With PBE+D3(BJ), we obtain for W2SeTe3 (space group Pm) a ΔEf of -0.2 eV per atom.